First-principles data

O in place of one Ru atom in the top plane of the Ru(0001) surface, O relaxes off the site; RPBE on rescaled rev-vdW-DF2 geometries (remark: the same calculation in rev-vdW-DF2 missed its lab check on pure metals); reaction energy for substituting O for Ru, consuming H2O(g) and releasing H2(g) and Ru(s): 1.17 eV; segregation energy relative to the equivalent site 4.2 Å below the surface (negative if this site is favored): -2.89 eV
C in place of one Ti atom 0.2 Å below the TiN(100) surface, C relaxes off the site; r2SCAN+rVV10 on rescaled rev-vdW-DF2 geometries (remark: the same calculation in rev-vdW-DF2 missed its lab check on pure metals; a host atom moved far off its site); substitution energy of C for Ti (C referenced to gas-phase CH4 minus 2 H2, Ti to solid Ti): 6.55 eV
F in place of one Al atom in the top plane of the Al/Sc-terminated Al3Sc(111) surface, F relaxes off the site; rev-vdW-DF2 (remark: this method missed its lab check on pure metals); reaction energy for substituting F for Al, consuming HF(g) and yielding ½ H2(g) and Al(s): -1.14 eV; segregation energy relative to the equivalent site 4.9 Å below the surface (negative if this site is favored): -1.99 eV
one Ti atom filling a monovacancy 1.4 Å beneath the Mo(100) surface; BEEF-vdW on rescaled rev-vdW-DF2 geometries (remark: the same calculation in rev-vdW-DF2 missed its lab check on pure metals); substitution energy E_sub (Ti on the Mo site, elemental solid reference states): -0.54 eV; segregation energy relative to the equivalent site 4.6 Å below the surface (negative if this site is favored): -0.01 eV